First-principles data

Crystal & Case & Functional & Remark & Result \\
\hline
perovskite SrTiO$_3$ with 2 Sr replaced by Ca and 2 Ti by Zr in a supercell of 8 formula units & one SQS realization, zero-stress geometry, s.g. P1, a ≤ b ≤ c in pseudocubic notation & PBEsol on r2SCAN+rVV10 geometries & not checked against measurements & mean Born effective charge Z*$_{aa}$ of O -3.01 e; average Z*$_{bb}$(O) -3.01 e; average c-axis Born charge of oxygen -2.82 e \\
bare a-InGaZnO$_4$ surface & In atom (bonded to O of the surface) of adsorbed InCp (with a ligand detached from its metal), adsorption density 0.86 nm⁻² & HSE06 ΔSCF on r2SCAN+rVV10 geometries & its lab check passed, but had no case like this; one small patch, and a learned potential made the glass; partly dissociated, with a bond stretched by over 18% & In 3d5/2 BE shift from the substrate signal 0.58 eV \\